Mn3Rh2Pt (P-3m1) was studied in HSE06 hybrid DFT (remark: doubtful: it includes the strain energy of another functional's geometry), where its ΔHf equals -0.62 eV per atom.

The point defect Mg_Na in CsNaPH (P3m1) (1/9 substitution) was studied in PBEsol+D3(BJ), where its total magnetic moment per cell equals 0.926 μ_B and its maximum local spin moment equals 0.261 μ_B.

ScGe2BiSe5 (P3m1) was studied in r2SCAN+rVV10, where its density of states N(E) averaged over approximately EF ± 0.4 eV equals 0.198 states/eV per atom.

Within r2SCAN+rVV10+SOC, the point defect Zn_In in ordered In0.5Ga1.5NSb (C2) (1/4 substitution) is found to have a density of states N(E) averaged over approximately EF ± 0.4 eV of 0.190 states/eV per atom.

Within DFT-LDA, a neutral Pd vacancy in Pd2NiTe6 (P-31m) (27-atom cell) is found to have a density of states N(E) averaged over approximately EF ± 0.4 eV of 0.528 states/eV per atom.

The (0001) surface of MnFe2Ni2 (R-3m) (8.0 Å film) was studied in r2SCAN+rVV10, where its density of states N(E) averaged over approximately EF ± 0.2 eV equals 0.971 states/eV per atom, its near-EF spin polarization equals -62.93 % and its maximum local spin moment equals 3.732 μ_B.

Within HSE06 hybrid DFT, the neutral point defect Vac_S (site 1 of 4) in Ca2GeS4 (P21) (supercell of 28 atoms) is found to have a greatest distance moved by any host atom of 0.546 angstrom.

Within HSE06 hybrid DFT, the point defect Al_Ga in half-Heusler LiGaSi (1/16 substitution) is found to have a calculated widest band gap in the vicinity of the Fermi level of 0.562 eV and a calculated HOMO-LUMO energy gap ΔEHL of 0.562 eV.

The (100) surface plane of Mg6AgAl (I4/mmm) (slab thickness = 6.7 Å) was studied in r2SCAN meta-GGA, where its calculated energy gap equals 0.00 eV.

The (11-20) surface plane of BaInGe (P3m1) (slab thickness = 9.1 Å) was studied in mBEEF (remark: doubtful: it includes the strain energy of another functional's geometry), where its specific surface energy equals 0.57 J m⁻².

Within HSE06 hybrid DFT, the (100) surface plane of MgLaPdSi2 (I-4m2) (slab thickness = 6.3 Å) is found to have a work function of 3.87 eV.

Cs4TlCl5 (I4) was studied in DFT-LDA, where its calculated lowest direct bandgap equals 4.074 eV.

The (110) surface plane of Pt3Cu2 (P4/m) (slab thickness = 17.2 Å) was studied in rev-vdW-DF2, where its work function equals 5.15 eV.

The neutral point defect Vac_Ag (site 1 of 2) in Ag2SnTe3 (Cc) (supercell of 36 atoms) was studied in HSE06 hybrid DFT (remark: doubtful: a missing or small moment may come from starting with too little spin, or none), where its calculated HOMO-LUMO energy gap ΔEHL equals 0.000 eV.

The point defect Si_In in Ag2BiInS4 (Pmn21) (1/4 substitution) was studied in BEEF-vdW (remark: doubtful: it includes the strain energy of another functional's geometry), where its substitutional energy equals 0.14 eV.

Within DFT-LDA, KCNSe (P21/c) is found to have a calculated energy gap of 3.33 eV.

Within r2SCAN meta-GGA, Ta6IrRh (Pm-3) is found to have a calculated energy gap of 0.00 eV.

The point defect Ge_Si (next to 2 C) in Si4C (I41/amd) (1/40 substitution) was studied in MACE-MPA-0 (machine-learned potential) (remark: doubtful: it relaxed to a cell whose proportions differ from the given one's by over 8%), where its substitutional energy equals 0.36 eV.

The (110) surface plane of Pt3Zn2 (P4/mmm) (slab thickness = 6.0 Å) was studied in DFT (PBEsol), where its specific surface energy equals 1.95 J m⁻².

The neutral point defect Al_Cu (site 1 of 5) in Ca2Cu7Al3 (P2/m) (supercell of 24 atoms) was studied in vdW-DF-cx, where its density of states N(E) averaged over approximately EF ± 0.4 eV equals 0.431 states/eV per atom.

The (100) surface plane of CsNaPo (P4/nmm) (slab thickness = 8.0 Å) was studied in HSE06 hybrid DFT, where its calculated lowest direct bandgap equals 1.893 eV.

Within r2SCAN+D3(BJ), the neutral point defect Vac_Pb (3-fold site) in PbZnS2 (P3m1) (supercell of 32 atoms) is found to have an average outward displacement of the defect's nearest neighbors of -0.056 angstrom and a greatest distance moved by any host atom of 0.151 angstrom.

Within r2SCAN-L, the neutral point defect Au_i in Au5Ag7 (Pmm2) (supercell of 36 atoms) (remark: doubtful) is found to have a density of states N(E) averaged over approximately EF ± 0.4 eV of 0.253 states/eV per atom.

HfTa2Nb2 (R-3m) was studied in PET-MAD-S 1.6 (machine-learned potential), where its elastic constant C44 equals 20.89 GPa, its isotropic Poisson ratio (VRH) equals 0.399, its longitudinal sound velocity vl (polycrystalline) equals 3.550 km/s, its polycrystalline transverse sound velocity equals 1.458 km/s and its ΘD (elastic) equals 184.4 K.